Computed values

splitting of surface-bound BC into surface-bound B and C atoms on (10$\bar{1}$2)-oriented, Si-terminated TaSi$_{2}$; rev-vdW-DF2 (remark: this method missed its lab check); barrier height from the adsorbed reactant to the transition state: 1.53 eV
hydroxylated monoclinic HfO2(-111), with 2.3 terminal OH and 2.3 bridging OH per nm², surface Hf atom (bonded to 6 O, and to 2 O of the adsorbate; 1.6 Å below the adsorbate-free surface's top heavy atom) beside the adsorbed product of the step O-Hf(NEtMe)3* + O3 → O-Hf(NEtMe)2(NMeCHMe-OOOH)* (earlier: Hf(NEtMe)4 binds at O-H and loses NEtMe as HNEtMe), coverage 0.76 per nm²; r2SCAN+rVV10 (remark: the product may have lower forms); Hf-O bond length (min): 2.05 Å; longest Hf–O bond: 2.19 Å; distance from Hf to the nearest O atom of the adsorbate: 2.40 Å; largest Hf(surface)–O(adsorbate) bond distance: 2.55 Å
gaseous WO2F⁺, singlet, cation of: fluorodioxotungsten; ωB97X-D3(BJ); harmonic wave number ν̃ of vibration 1 of 6 in order of increasing energy: 240 cm-1; harmonic wave number ν̃ of vibration 2 of 6 in order of increasing energy: 266 cm-1; harmonic wave number ν̃ of vibration 3 of 6 in order of increasing energy: 397 cm-1; harmonic wave number ν̃ of vibration 4 of 6 in order of increasing energy: 775 cm-1; harmonic wave number ν̃ of vibration 5 of 6 in order of increasing energy: 1088 cm-1; harmonic wave number ν̃ of vibration 6 of 6 in order of increasing energy: 1145 cm-1
HBr-modified wurtzite ZnO(10$\bar{1}$0) (8.9 molecules/nm² adsorbed on the clean surface), cell area 1.34 nm²; r2SCAN+rVV10 (remark: a rebuilt layer, which a real surface needn't reach); mean Bader charge before the modification, lifted surface Zn bonded to 4 Br of the added atoms: 1.24 e; mean Bader charge of lifted surface Zn bonded to 4 Br from the added atoms, after modification: 1.04 e
CH$_{3}$NCH$_{2}$* dissociation to CH$_{3}$NCH* and H* on NiSi(010) with mixed Ni/Si termination (indexed with b < a < c); harmonic transition-state theory on optB88-vdW//rev-vdW-DF2 (remark: the same calculation in rev-vdW-DF2 missed its lab check on barriers); log10 of the forward rate coefficient in s⁻¹ at 200 °C: 4.8; log10 of the forward rate coefficient in s⁻¹ at 300 °C: 6.4; log10 of the forward rate coefficient in s⁻¹ at 400 °C: 7.4; log10 of the backward rate constant in site⁻¹ s⁻¹ at 300 °C and unit coverages: 6.7; log10 of the reaction probability per gas-surface collision at 300 °C: 0.0
amorphous Al$_{2}$O$_{3}$ with 7.2 OH/nm², reaction [C5H7O2]* + Mo(NtBu)2(NMe2)2 → NMe2* + [C5H7O2]Mo(NtBu)2(NMe2) (Mo(NtBu)2(NMe2)2 = bis(tert-butylimido)bis(dimethylamido)molybdenum) at a full inhibitor layer of acetylacetone (enol) (bound by Hacac + OH* → C5H7O2* + H2O; 3.6 per nm²), supercell area of 1.11 nm²; ωB97M-V//r2SCAN+rVV10 (remark: not checked against measurements; a lower path may exist; from a constrained structure, not a true saddle; one patch of a glass that a learned potential made; the slab has a lower form); apparent barrier (transition state vs. separated reactants): 4.98 eV
the aqueous equilibrium [In(OH)(H2O)5]²⁺ ⇌ [In(OH)2(H2O)4]⁺ + H⁺; ωB97M-V/SMD//B3LYP-D4 with 12 explicit outer waters (remark: this method missed its lab check; the method's mean absolute error on like measurements is 1.6 log units); acid dissociation constant (pKa) at 25 °C: 3.1; standard reaction Gibbs energy at 25 °C: 17.9 kJ/mol
bixbyite indium oxide, $\mathrm{Fe_{In}}$, charge +2, spin 3/2, on the In site with 6 O at a mean 2.18 Å, about S6 symmetry, nucleus: In with 6 O at 2.10 to 2.33 Å, 3.33 Å from the atom with the most spin, mean of 6 alike; r2SCAN on HSE06 geometries; N↑ − N↓ in the atom's Voronoi cell: 0.006 electrons
CH$_{3}$N(ads) → CH$_{2}$N(ads) + H(ads) on the Ru(10$\bar{1}$1) surface; RPBE//rev-vdW-DF2; barrier height from the adsorbed reactant to the transition state: 0.85 eV
interstitial Ru in amorphous Zr$_{2}$Al$_{2}$O$_{7}$, charge state +1, E$_{F}$ at midgap, averaged over the lowest-energy site of each cell; DD-PBE0 on r2SCAN geometries (remark: not checked against measurements; a learned potential made the glass; the glass settled further in some cells); E$_{sol}$ vs. isolated Ru atom: -2.90 eV
hydroxylated rutile SnO2(110), with 4.7 terminal OH and 4.7 bridging OH per nm², reaction O-H* + SiMe3(NMe2) → O-SiMe3* + HNMe2 (SiMe3(NMe2) = (dimethylamino)trimethylsilane), 1.29 nm² cell; HSE06-D3(BJ)//r2SCAN+rVV10 (remark: r2SCAN+rVV10 missed its lab check on barriers; a lower path may exist; sensitive to the slab's thickness); apparent barrier (transition state vs. separated reactants): -0.10 eV; highest energy barrier from a minimum lying on the path itself: 0.84 eV
bare W(110), reaction Mo(NtBu)2(NMe2)2 → Mo(NtBu)2(NMe2)* + NMe2* (Mo(NtBu)2(NMe2)2 = bis(tert-butylimido)bis(dimethylamido)molybdenum) at a full inhibitor layer of aniline (bound by aniline → C6H6N* + ½ H2; 2.0 per nm²), less one molecule per cell,, 1.48 nm² cell, gas at 10 Pa; transition-state theory on optB88-vdW//r2SCAN+rVV10 (remark: not checked against measurements; with estimated vibrations); Arrhenius activation energy referenced to the adsorbed state at 250 °C: 0.48 eV; lg(k/s⁻¹) for the reaction starting from the adsorbed state, 250 °C: 8.5; log10(k$_{rev}$/s⁻¹) at 250 °C: 3.3; log10 of the reaction probability at 250 °C: 0.0
amorphous mixed oxide of indium, gallium and zinc in the atomic proportions 2:2:1, O atom (bonded to 1 In, 1 Ga and 1 Zn; 2.69 Å from the defect) at interstitial H (charge -1; as H on metal; nearest metals Ga at 1.8 Å, In at 1.9 Å, Ga at 2.8 Å, In at 3.1 Å and In at 3.3 Å); r²SCAN (remark: such values missed their lab check; a learned potential made the glass; usually not the lowest form at this charge); ¹⁷O NMR quadrupolar coupling parameter C_Q: 5.36 MHz; EFG asymmetry parameter η: 0.25
rhombohedral yttrium oxyfluoride, $\mathrm{Si_{Y}}$; r2SCAN with HSE06 band edges (remark: a charge may not be stable; a further charge may be stable; this method missed its lab check); q$_{max}$ (stable charge states): 1 e; lowest stable charge state q: -1 e
Al–O bond cleavage in Al(OH)$_{2}$(H$_{2}$O)-OAl(OH)$_{2}$(H$_{2}$O) (a cluster model of Al$_{2}$O$_{3}$) by H$_{2}$SO$_{4}$ in aqueous solution, 3 additional explicit water molecules, 1 M preassociated etchant, incoming ligand binds to the metal first; PBE0-D3(BJ)/SMD//B3LYP-D4 (remark: this method missed its lab check; includes the metal's uptake of water; the metal may hold too few waters; forms with a further bridge, which can be much lower, were left out); complexation free energy at 25 °C (reactant complex minus separated reactants): -41.8 kJ/mol; intermediate free energy referenced to the free reactants (bond not yet broken, entering group other than water bonded to the metal, 25 °C): -93.5 kJ/mol; G$_{rel}$ of the second TS (Al–O bond rupture with 2 H transfers, 25 °C, isolated reactants = 0): -31.9 kJ/mol; free energy of the product complex with respect to the isolated reactants at 25 °C: -55.0 kJ/mol
gaseous RuF(NH2), name: amidofluororuthenium; r2SCAN-D4//ωB97X-D3(BJ) (remark: not checked against measurements; an electronic state is unsure); anion VDE: 1.59 eV